Calculated properties

formula; case; functional; remark; out-of-plane electric field in the film (negative if it opposes the polarization) [MV/cm]
zero-bias MIM junction of FE Hf₀.₅Zr₀.₅O₂(001) (Pca2_1) with Mo(110) on both sides; film of 8 cation layers, cation-ordered alloy, lattice-matched bcc Mo, sharp interfaces and one domain, cubic fluorite as the P = 0 reference, first metal plane of the top electrode made of Ta, P up, toward the top interface; PBEsol on r²SCAN+rVV10 geometries; not checked against measurements; -1.7
(001)-oriented polar orthorhombic Hf₀.₅Zr₀.₅O₂ film (space group Pca2_1) between two short-circuited RuAl(110) electrodes; 8 cation planes thick, ordered alloy, CsCl-type RuAl strained to fit the film, abrupt single-domain model, polarization counted from cubic fluorite, with 1 O added for each outermost cation at its top interface, polarized toward the top interface; LDA on r²SCAN+rVV10 geometries; not checked against measurements; -0.2
wurtzite Ga₀.₆₇Sc₀.₃₃N(0001) capacitor with short-circuited Ag(111) electrodes; sharp-interface monodomain model, 8 cation planes, ordered supercell with zigzag minority-cation chains, Ag (fcc, Fm-3m) strained to the film's in-plane cell; LDA on r²SCAN+rVV10 geometries; not checked against measurements; -4.0
zero-bias MIM junction of FE HfO₂(111) (Pca2_1) with Ru(0001) on both sides; film thickness: 8 cation planes, electrodes: hcp Ru strained to the film, interfaces: abrupt, single domain, P reference: cubic fluorite; RPBE on r²SCAN+rVV10 geometries; not checked against measurements; 1.1
shorted capacitor of polar (Pca21) Hf0.5Zr0.5O2 (001) on Ti-ended TiN(111) and under RuAl(110); 8 cation planes thick, ordered alloy, rock-salt TiN and CsCl-type RuAl strained to fit the film, abrupt single-domain model, polarization counted from cubic fluorite, polarized toward the top interface; RPBE on r²SCAN+rVV10 geometries; not checked against measurements; 4.5
FE Hf₀.₅Zr₀.₅O₂(001) (Pca2_1) between (001)-oriented rhodium plates with no voltage across them; 8-cation-plane slab with ordered cations, fcc Rh epitaxially strained to the slab, atomically abrupt contacts, no domain walls, zero of polarization at cubic fluorite; LDA on r²SCAN+rVV10 geometries; "not checked against measurements; the electrode is strained by up to 6.2%; an electrode reconstructed"; 3.7
FE Hf₀.₅Zr₀.₅O₂(111) (Pca2_1) between (111)-oriented platinum plates with no voltage across them; 6 cation planes thick, ordered alloy, fcc Pt strained to fit the film, abrupt single-domain model, polarization counted from cubic fluorite, with 1/2 O added for each outermost cation at its top interface, polarized toward the top interface; TASK on r²SCAN+rVV10 geometries; "not checked against measurements; an electrode reconstructed; the film became distorted at an interface"; 7.0
short-circuited NiAl/PbTiO₃/NiAl (001) heterostructure with Ni-terminated NiAl and with PbTiO₃ in the tetragonal P4mm phase; 16 cation planes thick, TiO₂ bottom and PbO top terminations, NiAl electrodes in the CsCl structure coherently strained to the film, atomically sharp monodomain model, downward polarization (away from the top interface); PBEsol on r²SCAN+rVV10 geometries; "not checked against measurements; carriers spilled into the film in r2SCAN+rVV10, so barriers and fields reflect a pinned band edge, not the interface"; -4.0
tetragonal (P4mm) KNbO₃(001) sandwiched between short-circuited Ir(001) electrodes; 16-cation-layer film, bottom/top termination NbO₂/KO, fcc-Ir strained to the film lattice, abrupt monodomain model, upward polarization obtained by spontaneous switching of the downward state; RPBE on r²SCAN+rVV10 geometries; "not checked against measurements; sensitive to the k-mesh; a band edge is near the Fermi level in r2SCAN+rVV10, so carriers may spill into the film"; -0.9
zero-bias MIM junction of FE ZrO₂(001) (Pca2_1) with Hf(0001) on both sides; film thickness: 8 cation planes, electrodes: hcp Hf strained to the film, interfaces: abrupt, single domain, P reference: cubic fluorite; LDA on r²SCAN+rVV10 geometries; not checked against measurements; -0.9
zero-bias MIM junction of FE Hf₀.₅Zr₀.₅O₂(001) (Pca2_1) with Cu(110) on both sides; 8-cation-plane slab with ordered cations, fcc Cu epitaxially strained to the slab, atomically abrupt contacts, no domain walls, zero of polarization at cubic fluorite; r²SCAN+rVV10; not checked against measurements; 2.7
a shorted capacitor of tetragonal (P4mm) BaTiO3 (001) between Pt(001) electrodes; 17 cation planes thick, ending in TiO2, fcc Pt strained to fit the film, abrupt single-domain model, with Al in place of all the outermost cations at its top interface, polarized toward the top interface, reached by spontaneous reversal from the opposite polarity; LDA on r²SCAN+rVV10 geometries; "not checked against measurements; carriers spilled into the film in r2SCAN+rVV10, so barriers and fields reflect a pinned band edge, not the interface"; -1.3